Simulation summary

1. TeOBr2 (Pca21): HSE06+D3(BJ) (remark: doubtful: it relaxed to a cell whose proportions differ from the given one's by over 8%) computed smallest direct gap 3.143 eV
2. Ga2Au2ScSr (P-3m1, No. 164): r2SCAN density of states within about 0.2 eV of the Fermi level 0.432 states/eV per atom
3. AuCNS (R3m, No. 160): r2SCAN density 4.992 g/cm³, mean distance to the nearest neighbour 1.515 Å, lattice constant a 4.079 Å, lattice constant c 17.66 Å, mean distance from the Au site to its first shell of neighbours 2.080 Å
4. lanthanum orthoantimonate (C2/c, No. 15): PBEsol volume 13.8 Å³ per atom
5. ordered Ga0.8Al0.2N (R3m, No. 160): r2SCAN+rVV10 hole mass (harmonic mean over directions) 0.482 m_e
6. SnPtPd2 (P4/mmm, No. 123), -1.5% biaxial strain in the (001) plane: HSE06 (remark: doubtful: the average over energy may be far from the value at the Fermi level itself, and can even change the other way) density of states within about 0.2 eV of the Fermi level 0.201 states/eV per atom
7. PbLi2GeS3Se (Cm, No. 8): DD-r2SCANH computed band gap 3.17 eV
8. BeNa2I3Br (Cm): SevenNet-l3i5 (machine-learned potential) (remark: without LO-TO splitting) top optical phonon 470 cm⁻¹
9. Y6C3Se2S (C2/m, No. 12), +1.5% biaxial strain in the (001) plane: LDA density of states within about 0.4 eV of the Fermi level 0.155 states/eV per atom
10. TlNa2PO4 (Imm2, No. 44): r2SCAN density 4.848 g/cm³, mean distance to the nearest neighbour 1.825 Å, lattice constant a 5.391 Å, lattice constant b 7.753 Å, lattice constant c 5.660 Å, mean distance from the Na site to its 7 nearest neighbours 2.717 Å
11. Al3BP3Sb (P3m1, No. 156), at 6 GPa: r2SCAN density of states within about 0.2 eV of the Fermi level 0.127 states/eV per atom
12. ZrSc2Al2 (I4/mmm, No. 139): HSE06 bulk modulus 76 GPa
13. In5PAs4 (I-4m2), +2.4% biaxial strain in the (001) plane: r2SCAN lattice constant a 4.397 Å, lattice constant c 29.48 Å, density 5.271 g/cm³, mean distance to the nearest neighbour 2.642 Å, shortest distance from In to its first shell of neighbours 2.604 Å, longest distance from In to its first shell of neighbours 2.659 Å
14. Ge3S5Se (Cm), +3% biaxial strain in the (001) plane: rVV10 volume 21.7 Å³ per atom
15. ordered AlTe0.25Se0.25S0.5 (R3m, No. 160), at 4 GPa: rev-vdW-DF2 lowest optical phonon at the zone centre (negative if imaginary) 35.13 cm⁻¹
16. AlBP2 (P3m1, No. 156), +1% uniaxial strain along [11-20]: PBEsol volume 15.9 Å³ per atom
17. ReB2-type RuB2 (P63/mmc), -1% uniaxial strain along [0001]: r2SCAN (remark: without LO-TO splitting) top optical phonon 721 cm⁻¹
18. MgCaS2O8 (P-3m1, No. 164): r2SCAN energy of formation -2.28 eV per atom
19. RhAsS (P2_13, No. 198): PBEsol+DMFT largest lasting moment of a d shell in the paramagnet 0.000 μB, largest instantaneous moment of a d shell 1.179 μB
20. Cu2SiS2Te (Imm2), at 16 GPa: PBEsol (remark: doubtful) static permittivity 12.5
21. ZnCu2GeSeSTe2 (Cm, No. 8): r2SCAN+D3(BJ)-ATM energy of formation -0.32 eV per atom
22. Ti2ZnSn (P4/mmm): PBEsol elastic constant C13 94.11 GPa, elastic constant C33 181.1 GPa, elastic constant C44 104.2 GPa, Poisson's ratio (Hill average) 0.263, longitudinal speed of sound in a polycrystal 5.492 km/s, transverse speed of sound in a polycrystal 3.117 km/s
23. NiPdW (Cmcm, No. 63): PET-OMat-S (machine-learned potential) volume 13.8 Å³ per atom
24. ordered Mg0.5Cd0.25Zn0.25O (I-42m, No. 121): r2SCAN+D3(BJ) mean electron mass 0.28 electron masses
25. Cu2Ag3V (P4/mmm, No. 123): HSE06 (remark: not the ground state; doubtful) computed band gap 0.00 eV
26. Hg3S2Se (Immm, No. 71): vdW-DF3-opt2 density of states within about 0.2 eV of the Fermi level 0.482 states/eV per atom
27. CoRuVSi3 (R3m, No. 160), +2% biaxial strain in the (0001) plane: r2SCAN+rVV10 density of states within about 0.2 eV of the Fermi level 0.826 states/eV per atom, mean in-plane stress, positive in tension 5.397 GPa
28. Cs2Li2OIBr (I4mm): GW (G0W0@PBEsol) computed smallest direct gap 3.086 eV
29. AlSiTe3 (C2/m, No. 12): LDA mean electron mass 0.41 electron masses
30. ZrCs2Cl4Br2 (C2/m, No. 12): HSE06 lowest optical phonon at the zone centre (negative if imaginary) 28.67 cm⁻¹
31. ZnIr2V (P4/mmm, No. 123): r2SCAN energy of formation -0.46 eV per atom
32. Cu2Pt3 (P-3m1): rSCAN density of states within about 0.2 eV of the Fermi level 1.288 states/eV per atom